formula  space group  system  measured  theory  remark  result
MgLaY  I4mm  (100) surface, 7.5 Å film  -  DFT (PBEsol)  -  work function 3.04 eV
cubic CaYIr  F-43m  (110) surface plane, t_film = 21.4 Å  -  HSE06 hybrid DFT  doubtful: it includes the strain energy of another functional's geometry  surface energy 0.86 J/m²
tetragonal MoPt3  I4/mmm  (100) surface plane, t_film = 5.8 Å  -  PET-MAD-S 1.6 (machine-learned potential)  -  surface energy 2.57 J/m²
rhombohedral MgZr3Rh4  R-3m  (11-20) surface plane, t_film = 9.1 Å  -  HSE06 hybrid DFT  doubtful: it includes the strain energy of another functional's geometry  surface energy 1.53 J/m²
orthorhombic LaAuOS  Cmme  point defect Va_Au×, 32-atom supercell, referenced to the pure elements  -  HSE06 hybrid DFT  doubtful: it includes the strain energy of another functional's geometry  defect formation energy 0.92 eV
tetragonal Li2RaGeTe4  I-42m  -  -  r2SCAN meta-GGA  -  hole mass (harmonic mean over directions) 0.599 m_e
monoclinic Ba4As2ClI  P2/m  point defect Se_Cl, on 1 of 4 sublattice sites  -  PET-OMat-S (machine-learned potential)  -  substitution energy 1.17 eV
Mn2NiO8  -  point defect Ru_Mn in a sheet, on 1 of 6 sublattice sites  -  PBEsol+U  -  net spin moment of the cell 7 μB; largest spin moment on one atom 1.567 μB
Ga10Al6PSe13S2  P3m1  middle pair  -  r2SCAN+D4  doubtful: the reference from which the result counts may be unsound  interaction energy of the pair (negative for attraction) -0.337 eV
monoclinic Au8Ag3  C2/m  -  -  EAM (force field)  without LO-TO splitting  top optical phonon 153 cm⁻¹
C49 titanium disilicide  -  (110) surface plane, t_film = 10.2 Å  -  HSE06 hybrid DFT  -  density of states within about 0.2 eV of the Fermi level 0.245 states/eV per atom
cubic TaTi3C4  Pm-3m  point defect Va_C× (next to 6 Ti), simulation box of 32 atoms  -  rMS-RPBEl  -  density of states within about 0.4 eV of the Fermi level 0.266 states/eV per atom
PdTl2F6  P-3m1  (10-10) surface, 10.2 Å film  -  r2SCAN+SOC  -  ionization potential 7.06 eV
tetragonal Co2Ni3  I4/mmm  -  -  DFT (PBEsol)  -  transverse speed of sound in a polycrystal 3.615 km/s; elastic Debye temperature 549.4 K
B1 barium oxide  -  -  formation enthalpy -553.5 kJ/mol  rSCAN  doubtful: it includes the strain energy of another functional's geometry  energy of formation -2.69 eV per atom
Pb8Sn2S5Se5  P-1  neutral S-on-Se antisite (site 1 of 3), 40-atom cell, from the pure elements  -  MS0  doubtful: it includes the strain energy of another functional's geometry  defect formation energy -0.04 eV
monoclinic MgPbSn4Se6  P2/m  -  -  HSE06 hybrid DFT  doubtful: the k-points may have missed a band edge, or a crossing of bands  calculated gap between filled and empty levels 0.022 eV
tetragonal MnFe2Pt  I4/mmm  -  -  MACE-MPA-0 (machine-learned potential)  not the ground state; doubtful: it relaxed to a cell whose proportions differ from the given one's by over 8%; without LO-TO splitting  top optical phonon 236 cm⁻¹
trigonal Ge3SSe5  P31m  -  -  r2SCAN+D3(BJ)  -  bulk modulus 39 GPa
orthorhombic Ir6Zn5Ge  Cmmm  (010) surface plane, t_film = 12.7 Å  -  r2SCAN meta-GGA  -  density of states within about 0.2 eV of the Fermi level 0.486 states/eV per atom
Nb2FeB2  P4/mbm  Ni substituting for Fe, 1 in 6  -  MACE-MPA-0 (machine-learned potential)  -  substitution energy -0.20 eV
tetragonal FePt3  P4/mmm  point defect Mn_Fe, on 1 of 8 sublattice sites  -  DFT (PBEsol)  -  substitution energy -0.46 eV
tetragonal PdCrO4  I4_1md  (110) surface plane, t_film = 8.9 Å  -  HISS  -  largest spin moment on one atom 1.834 μB
rhombohedral KNa2AsI6  R3  point defect Va_K×, simulation box of 40 atoms  -  r2SCAN+D3(BJ)  doubtful: the moment doesn't fit the electron count, so bands are partly filled on this k-mesh  calculated widest gap near the Fermi level 2.723 eV; calculated gap between filled and empty levels 0.000 eV